According to HISS, Y2Ni2CSi2 in C2/m, monoclinic (at a pressure of 1.5 GPa) has a volume of 15.1 Å³ per atom.
According to SevenNet-0 (machine-learned potential), SrOF in C2/m, monoclinic has a volume of 16.1 Å³ per atom.
At the DFT-r2SCAN level, MgHf2Rh in P4mm (at 6 GPa) shows a volume of 18.1 Å³ per atom.
At the r2SCAN+D3(BJ) level, TiZr2S6 in C2/m, monoclinic shows a volume of 21.6 Å³ per atom.